HfZr4C4N [I4/mmm] by r²SCAN -> volume 12.8 Å³ per atom
RhCo2Ni [P3m1] by SevenNet-0 (machine-learned potential) -> bulk modulus 220 GPa
Ca4PdO6 [R-3c], N substituting for O, 1/24 substitution by r2SCAN+D3(BJ)-ATM -> net spin moment of the cell 1 μB, largest spin moment on one atom 0.663 μB
KSnFI2 [P21/m] by r2SCAN+D3(BJ) -> formation energy -1.75 eV per atom